DFT results

With vdW-DF-cx, we obtain for As substituting for S (site 6 of 6) in NbSnS3Se (P3m1) (1 in 18) a D(E) averaged from about 0.4 eV below to about 0.4 eV above EF of 0.351 states/eV per atom. With hybrid DFT (HSE06), we obtain for a neutral Nb vacancy (8-fold site) in Nb8V (I4/mmm) (27-atom cell) a D(E) averaged from about 0.4 eV below to about 0.4 eV above EF of 1.109 states/eV per atom.